DFT results

crystal  space group  functional  atomic volume [Å3/atom]
Mg6SiSnGe  Imm2, #44  vdW-DF-cx  23
tungsten arsenide (WAs)  I4_1md, #109  LDA  16